First-principles data

gaseous SnF4(OH2), name: aquatetrafluorotin by PBE0-D3(BJ)//ωB97X-D3(BJ) (remark: not checked against measurements) => vertical ionization potential 13.43 eV, vertical EA 0.89 eV, electron affinity (adiabatic, anion in loosely held pieces) 2.30 eV, VDE of the anion (dissociated into weakly bound fragments) 4.52 eV
Mg-Nb co-doped wurtzite GaN with 4.17% Mg and 2.08% Nb on the cation sites, stress-free, Ga45Mg2NbN48 SQS supercell, one configuration by HSE06 (remark: not checked against measurements) => electromechanical coupling coefficient k_t² 1.9 %
isolated neutral V–Hf diatomic system, lowest state found, a positive value means Hf is the positive end of the dipole by scalar-relativistic r2SCAN => dipole moment μ at an interatomic distance of 0.7 Å -1.66 D, dipole moment μ at an interatomic distance of 0.8 Å -1.04 D, dipole moment μ at an interatomic distance of 0.9 Å -0.49 D, dipole moment μ at an interatomic distance of 1 Å -0.34 D, dipole moment μ at an interatomic distance of 1.1 Å -0.27 D, dipole moment μ at an interatomic distance of 1.2 Å -0.48 D
amorphous Ta2O5 with 4.7 OH per nm², reaction MoCl5 → MoCl4* + Cl* at a full inhibitor layer of (dimethylamino)trimethylsilane (bound by SiMe3(NMe2) + H* → SiC3H9* + C2H7N; 3.9 per nm²), less one molecule per cell,, 1.27 nm² cell, gas at 10 Pa by transition-state theory on rev-vdW-DF2//r2SCAN+rVV10 (remark: not checked against measurements; a higher saddle may lie on the way; a product has no bond to the surface, and might desorb; an unconfirmed saddle; one patch of a glass that a learned potential made; the slab has a lower form; with estimated vibrations) => log10 of the reverse rate constant in s⁻¹ at 400 °C 3.0
amorphous In-Ga-Zn oxide (In:Ga:Zn = 1:1:2), Ga atom (bonded to 4 O; 2.97 Å from the defect) at interstitial H (charge -1; as a hydroxyl; nearest metals In at 2.5 Å, In at 2.6 Å, In at 2.8 Å, Zn at 2.8 Å and Ga at 3.0 Å) by HSE06 on r2SCAN geometries (remark: such values missed their lab check; a learned potential made the glass; metals trap two of the electrons, and in HSE06 such forms are almost never as stable as charge +1; includes a lasting rearrangement of the glass) => gallium-71 quadrupolar coupling C_Q -8.9 MHz
dissociation of adsorbed SiH3CH3 into adsorbed SiH2CH3 and H on W(110) by rev-vdW-DF2 (remark: it probably has a faster way to split) => breaking Si-H bond distance at the TS 1.93 Å, magnitude of the imaginary frequency at the transition state in the rigid-slab approximation 322 cm⁻¹, Bader charge on the adsorbate in the transition state (net) -0.64 e, zero-point vibrational energy correction to the forward reaction barrier -0.03 eV
gas-phase dissociative ionization e⁻ + Ti(NHMe)4 → Ti(NHMe)3 + NHMe⁺ (rearranged) + 2 e⁻ by r2SCAN-D4//ωB97X-D3(BJ) (remark: not checked against measurements) => thermodynamic threshold energy at 0 K 9.63 eV
reduced-density amorphous InGaZnO4 (ρ = 5.24 g cm⁻³), O atom (bonded to 2 Ga and 1 Zn; 3.70 Å from the defect) at interstitial H (charge -1; as H on metal; nearest metals Zn at 1.6 Å, Zn at 1.7 Å, In at 3.3 Å, Zn at 3.4 Å and Zn at 3.4 Å) by r²SCAN (remark: not checked against measurements; a learned potential made the glass; usually not the lowest form at this charge; without the cell's charged background, about 0.2 eV higher per unit of positive charge; with the core hole its sign may differ) => initial-state oxygen 1s core-electron binding energy minus its mean value in the film without defects 0.39 eV, O 1s BE shift (initial state only, same atom, defective minus pristine) -0.04 eV
H-terminated Si(001)-(2×1) under −3.0% biaxial strain, reaction H* + H* → H2(g) (recombinative desorption) with one atom from each of two neighbouring top atoms that aren't dimerised (SiH-H and SiH-H), 2.22 nm² surface cell by ωB97M-V//r2SCAN+rVV10 (remark: not checked against measurements) => E_rxn to fully separated products 0.26 eV, energy of reaction to the adsorbed products (desorption not included) 0.21 eV, desorption energy of the gaseous product 0.05 eV
amorphous indium gallium zinc oxide with an atomic ratio of In:Ga:Zn = 2:1:1, O atom (bonded to 4 In; 2.95 Å from the defect) at an O vacancy holding two H (charge +2; as one H on metal and a hydroxyl; the missing O was bonded to 1 In, 1 Ga and 1 Zn; nearest metals Ga at 1.8 Å, Zn at 2.1 Å, In at 2.1 Å, Ga at 3.0 Å and Zn at 3.6 Å) by r²SCAN (remark: such values missed their lab check; a learned potential made the glass; includes a lasting rearrangement of the glass) => ¹⁷O quadrupole coupling constant (C_Q) -2.65 MHz, electric field gradient asymmetry parameter 0.60
Si4O5N2 on (001) silicon, Si atom (bonded to 1 O at 1.70 Å and 2 Si at 2.44 to 2.46 Å; 1.3 Å from the defect's centre; 1.7 Å into the Si from the interface) at a Si vacancy (charge 0; 0.6 Å into the Si from the interface) in a stack by r2SCAN ΔSCF on HSE06 geometries (remark: atoms' shifts narrowly missed their lab check; one small model of the interface; atoms move off their sites; the frozen core made Si's shifts 12% too large in test molecules) => BE(Si 2p) − mean BE(Si 2p inside defect-free Si) 1.47 eV
N at the coincidence interface of Mo(110) with N-terminated TiN(111), 0.98 nm² of interface per solute atom, surface cell ratio 14:13, relative rotation 0.8°, residual TiN strain 0.2% / -2.7% by PBEsol (remark: the same calculation in r2SCAN missed its lab check; an idealized interface, with no sites tried inside the TiN; the fracture surfaces are metastable) => change in Griffith work of interfacial separation per solute atom (Rice-Wang, negative if embrittling), solute on the molybdenum fracture surface -0.98 eV